Calculated properties

At the PBEsol+D3(BJ) level, Al<sub>2</sub>GaInO<sub>6</sub> [Cm] (remark: doubtful: it includes the strain energy of another functional's geometry) shows an excess enthalpy over a mechanical mixture of Cm GaAlO$_3$ and Cm InAlO$_3$ of -9.363 meV/atom.